Computed values

1. tetragonal Cu2Sn (I4/mmm, no. 139): DFT-PBEsol incompressibility 112 GPa
2. TiNb2C3 (P-3m1): DFT-PBEsol incompressibility 301 GPa
3. cubic B3GaP4 (P-43m, no. 215): PET-OMAD-S (machine-learned potential) incompressibility 136 GPa
4. Pb2MgS3 (P-3m1): PET-OMAD-S (machine-learned potential) incompressibility 60 GPa
5. face-centered cubic Pt: DFT-r2SCAN incompressibility 273 GPa [observed: bulk modulus 275.3 GPa]
6. anatase (O2Ti): PET-OMAD-S (machine-learned potential) incompressibility 190 GPa [observed: bulk modulus 190 GPa (anatase, 298 K, isothermal)]
7. ZrOs (Pm-3m): PET-MAD-S 1.6 (machine-learned potential) incompressibility 174 GPa
8. cubic AsAuCa (F-43m, no. 216): DFT-PBEsol incompressibility 70 GPa